DFT results

## Pca21 HfO2(100) on Fm-3m TaN(100)
r²SCAN+rVV10 results
remark: this method missed its lab check
film material's bulk static relative permittivity normal to the interface: 18.5
bulk high-frequency dielectric constant of the film material along the film normal: 4.67

## P4_2/mnm MgF2(100)/Fm-3m NiSi2(110) stack
r²SCAN+rVV10 results
remark: this method missed its lab check
film material's bulk static relative permittivity normal to the interface: 5.29
bulk high-frequency dielectric constant of the film material along the film normal: 1.96

## Cm ScAl3N4(010) on P63/mmc Ru(10-11)
r²SCAN+rVV10 results
remark: this method missed its lab check
film material's bulk static relative permittivity normal to the interface: 9.08
bulk high-frequency dielectric constant of the film material along the film normal: 4.82

## Fd-3m La2Zr2O7(110)/Fm-3m Ir(110) stack
r²SCAN+rVV10 results
remark: this method missed its lab check
film material's bulk static relative permittivity normal to the interface: 28.1
bulk high-frequency dielectric constant of the film material along the film normal: 4.48

## P4_12_12 SiO2(101)/1L SnS2 stack, which rearranged
r²SCAN+rVV10 results
remark: this method missed its lab check
film material's bulk static relative permittivity normal to the interface: 4.01
bulk high-frequency dielectric constant of the film material along the film normal: 2.25

## P4_12_12 SiO2(100)/P6_3/mmc Ru(10-11) stack
r²SCAN+rVV10 results
remark: this method missed its lab check
film material's bulk static relative permittivity normal to the interface: 4.10
bulk high-frequency dielectric constant of the film material along the film normal: 2.25

## P4/nmm BiOCl(001)/P4_2/mnm MoO2(100) stack
r²SCAN+rVV10 results
remark: this method missed its lab check
film material's bulk static relative permittivity normal to the interface: 11.8
bulk high-frequency dielectric constant of the film material along the film normal: 4.77

## C2/c Ta2O5(100)/P6_3/mmc Ru(0001) stack
r²SCAN+rVV10 results
remark: this method missed its lab check
film material's bulk static relative permittivity normal to the interface: 28.0
bulk high-frequency dielectric constant of the film material along the film normal: 5.12

## C2/m Al2O3(100)/Im-3m Ta(110) stack
r²SCAN+rVV10 results
remark: this method missed its lab check
film material's bulk static relative permittivity normal to the interface: 8.03
bulk high-frequency dielectric constant of the film material along the film normal: 3.01

## P42/nmc HfO2(001), distorted by relaxation, on I4/mmm WSi2(001)
r²SCAN+rVV10 results
remark: this method missed its lab check
film material's bulk static relative permittivity normal to the interface: 16.9
bulk high-frequency dielectric constant of the film material along the film normal: 4.48

## I-42m Zr3GeO8(001)/P4_2/mnm MoO2(001) stack
r²SCAN+rVV10 results
remark: this method missed its lab check
film material's bulk static relative permittivity normal to the interface: 15.7
bulk high-frequency dielectric constant of the film material along the film normal: 4.56

## Pnma YF3(101) on Fm-3m NiSi2(111)
r²SCAN+rVV10 results
remark: this method missed its lab check
film material's bulk static relative permittivity normal to the interface: 11.8
bulk high-frequency dielectric constant of the film material along the film normal: 2.56